bare Ru(0001) surface, reaction AlCl3 → AlCl2* + Cl* at a full inhibitor layer of (dimethylamino)trimethylsilane (bound by SiMe3(NMe2) → SiC5H14N* + ½ H2; 1.9 per nm²), less one molecule per cell,, supercell area of 1.57 nm² / rev-vdW-DF2//r2SCAN+rVV10 (remark: not checked against measurements; an unconfirmed saddle) / apparent activation energy relative to the separated reactants: -2.54 eV / reaction barrier from the adsorbed state: 0.06 eV / increase in TS energy caused by the inhibitor, relative to the uninhibited surface, each at its best site: -0.28 eV
a-SiO₂ with a surface OH coverage of 4.1 per nm², reaction O-H* + SnCl4 → O-SnCl3* + HCl, in-plane cell area 1.45 nm², pressure of the gas 10 Pa / transition-state theory on r2SCAN+rVV10 (remark: not checked against measurements; one patch of a glass that a learned potential made; the slab has a lower form) / EA (Arrhenius) for volatile product desorption at 250 °C: 0.29 eV / log10 A (s⁻¹) for desorption of the gaseous product at 250 °C: 15.2 / log10 of the rate coefficient for desorption of the gaseous product in s⁻¹ at 250 °C: 12.5
the reaction RhCl(PF3)2* + Al(CH3)2* → Al(CH3)2Cl* + Rh(PF3)2* on Al/Rh-terminated RhAl(110) / rev-vdW-DF2 (remark: this method missed its lab check; only an estimate, as no saddle converged; the top lies below the separated reactants or products) / activation barrier with respect to the separately adsorbed reactants: -0.31 eV
antiparallel-stacked HfS₂ bilayer in the AbC AcB configuration, stacking notation starts at the bottom, capitals mark anions / optB86b-vdW (remark: not checked against measurements) / out-of-plane potential difference (top minus bottom, in vacuum): 46.3 mV / frequency of the shearing vibration between rigid layers: 13.4 cm-1 / interlayer breathing frequency ωLB in the rigid-layer model: 31.3 cm-1 / atom-averaged electrostatic potential of the upper layer minus that of the lower layer: 37.8 mV
amorphous InGaZnO4 with 6.9 OH per nm², C atom (bonded to H, 2 C and Zr; one of 5 alike) of intact adsorbed ZrCp(NMe2)3, coverage 0.86 per nm² / r2SCAN+rVV10 (remark: one small patch, and a learned potential made the glass; the surface is metastable, as it has a lower form; at best metastable, as a reacted form is lower) / carbon–hydrogen bond length: 1.08 Å / shortest C–C bond length: 1.40 Å / upper end of the C–C bond-length range: 1.41 Å / carbon–zirconium bond length: 2.62 Å / Δz above the uppermost heavy atom of the adsorbate-free surface: 2.8 Å
atomically smooth, adsorbate-free PdSi(010) with the MnP structure, 137 Å² surface supercell / DFT-r2SCAN / Δd12/d12: -9.0 %
amorphous In-Zn oxide (In:Zn = 1:2), Zn atom (neighbours O at 1.93, 1.99 and 2.02 Å; nearest metal In at 2.80 Å; 1.91 Å from the defect) at an O vacancy (charge +1; the missing O was bonded to 4 Zn; nearest metals Zn at 1.9 Å, Zn at 1.9 Å, Zn at 2.0 Å, Zn at 2.4 Å and Zn at 3.4 Å) / DFT-r2SCAN (remark: not checked against measurements; a learned potential made the glass; it may ionize in a larger cell; the isotropic part lacks core polarization; this form is never the stable one in HSE06) / isotropic ⁶⁷Zn hyperfine coupling constant: 111 MHz / ⁶⁷Zn HFC tensor principal value of least magnitude: 105 MHz / principal ⁶⁷Zn hyperfine coupling constant of intermediate magnitude: 108 MHz / largest-magnitude principal value of the ⁶⁷Zn hyperfine tensor: 119 MHz
H-passivated Si(111), reaction SiH3(g) + H* → SiH4(g) (abstraction by a radical) at a surface Si atom, simulation cell of area 1.15 nm² / r2SCAN+rVV10 (remark: this method missed its lab check on barriers; no saddle was found) / activation barrier (from the start of the path): 0.00 eV / overall barrier height including desorption, max(Ej − Ei) over all states i and later states j: 0.14 eV
cubic BAs [F-43m], aluminum interstitial defect, +1 charge state, 1 × 10²⁰ defects per cm³, excluding phonon scattering by free carriers / HSE06 (partly with r2SCAN force constants) + T-matrix and Boltzmann transport (remark: the same calculation in r2SCAN missed its lab check on dopants that give free carriers; rough, as its electronic state depends on the k-points; the force constants are rough) / phonon heat conductivity at a temperature of 200 K: 196 W/(m·K) / phonon heat conductivity at a temperature of 400 K: 107 W/(m·K) / phonon heat conductivity at a temperature of 600 K: 83.0 W/(m·K)
amorphous In-Ga-Zn oxide (In:Ga:Zn = 3:1:2), O atom (bonded to 3 In and 1 Zn at 1.91 to 2.29 Å), defect-free, quenched sample 3 / LAK on r2SCAN geometries (remark: such values missed their lab check; a learned potential made the glass) / C_Q (e²qQ/h) of ¹⁷O: -1.53 MHz
Σ75 (7-51)[11-2] symmetric tilt grain boundary in rock-salt TiC / RPBE (remark: not checked against measurements) / GB energy: 2.076 J/m2
gaseous Ta(NEt)(NEt2)3 / PBE0-D3(BJ) / shortest Ta–N bond distance between the central atom and a ligand: 1.769 Å / longest center-to-ligand Ta-N distance: 2.002 Å / IAO partial charge of the central Ta atom: 1.37 e / atoms-in-molecules (AIM) charge of the central Ta atom: 2.55 e
beta-SiC, substitutional barium impurity at the silicon site, charge state +2, 4 unpaired electrons, free-carrier scattering neglected, defect concentration 1 × 10²⁰ cm⁻³ / PBEsol (partly with r2SCAN force constants) + T-matrix and Boltzmann transport (remark: the same calculation in r2SCAN missed its lab check on dopants that give free carriers; the defect's scattering is probably a little low; leaves out scattering by the defect's spin or reorientation; may not be converged in the phonon mesh) / lattice thermal conductivity κL at room temperature including only the force-constant perturbation of the defect: 190 W/(m·K)
the reaction TiCl2* + H* → TiCl* + HCl* on Al-terminated γ-TiAl(110) / optB88-vdW//rev-vdW-DF2 (remark: this method puts whole depositions too far uphill) / reaction energy with each species adsorbed separately: 2.47 eV
HfSiO₄/Si(001) interface, mean line of the regular O atoms inside the amorphous HfSiO4 in a stack / HSE06 ΔSCF (remark: one small model of the interface) / O 1s binding energy relative to the Si valence band maximum, calibrated to one experimental peak: 531.21 eV
HfCp(NMe2)3 adsorbed on a free monolayer of MoS2, undissociated, 0.72 molecules/nm² / r2SCAN+rVV10 / substrate deformation energy E_def,sub: 0.00 eV / E_def(adsorbate): 0.04 eV / interaction energy (E_int) of the distorted fragments, adsorbate and surface: -0.78 eV / non-local dispersion part of the adsorption energy: -0.63 eV
bare Mo(110) surface, (diisopropylamino)silane adsorbed on a full inhibitor layer of (dimethylamino)trimethylsilane (bound by SiMe3(NMe2) → SiC5H14N* + ½ H2; 2.0 per nm²), less one molecule per cell,, supercell area of 1.54 nm² / r2SCAN+rVV10 / closest H···Mo contact, H of the molecule to Mo of the surface: 1.79 Å / closest Si···Mo contact, Si of the molecule to Mo of the surface: 2.46 Å / vertical position of the precursor's Si atom relative to the topmost non-hydrogen atom of the unperturbed layer, positive above: -2.9 Å / Bader net charge of the adsorbate: -0.78 e
the gas-phase ion-pair formation e⁻ + NEt → C2H5⁻ + N⁺ + e⁻, parent molecule: ethylnitrene / CCSD(T)//ωB97X-D3(BJ) (remark: not checked against measurements) / thermodynamic threshold energy at 0 K: 17.72 eV
H/Ge(100)-(2×1) at one H per dimer atom, reaction SnCl4 → SnCl3* + Cl*, supercell area of 1.28 nm² / r2SCAN+rVV10 (remark: this method missed its lab check on barriers; a lower path may exist) / reaction barrier from the adsorbed state: 1.47 eV / apparent activation energy relative to the separated reactants: 1.02 eV
V_O in a-Ga-Zn-O (Ga:Zn = 5:1) / DFT-HSE06 (remark: a learned potential made the glass; not checked against measurements; only 4 of 32 sites gave a value; in r2SCAN it would probably ionise first at some sites) / standard deviation over sites of the lowest single-hop barrier (charge 0, the O about it rearrange, while its electrons stay on the same two metals): 0.59 eV
SiGe cluster model GeH₂(SiH₃)-H undergoing Ge-H oxidation by H₂O₂ in water, concerted oxidation with 3 additional explicit waters, etchant concentration 1 mol L⁻¹ / DLPNO-CCSD(T)/CBS//B3LYP-D4 plus ωB97M-V/SMD solvation (remark: this method missed its lab check; B3LYP-D4 and ωB97M-V disagree, so the saddle may be misplaced; ωB97M-V's barriers for Ge and SiGe are far above those from measured etch rates) / ΔG‡(25 °C, largest rise from reactants or any earlier minimum): 139.7 kJ mol⁻¹ / log10(k_Eyring/s⁻¹) per bond at 25 °C with 1 mol/L etchant: -11.7
hydroxylated α-Al2O3(1-102), with 4.1 terminal OH and 4.1 bridging OH per nm², surface Al atom (bonded to 6 O; 3.1 Å below the surface's top heavy atom; one of 10 alike) / PBEsol ΔSCF on r2SCAN+rVV10 geometries (remark: its calibration, in a metal, may not carry over) / Al 2p3/2 core-electron binding energy (CEBE) relative to vacuum after calibration to a single measured line: 78.71 eV
CdS [P63mc], slip by 1/3[-1-123] on (11-22), between atomic planes 1.34 Å apart / HSE06 on r2SCAN geometries (remark: not checked against measurements) / unstable stacking fault energy γ_usf with relaxation only normal to the slip plane: 923 mJ/m²
gas-phase dissociation BMe(OMe)2 → B(OMe)2 + CH3 / CCSD(T)//ωB97X-D3(BJ) (remark: not checked against measurements) / D_0: 4.51 eV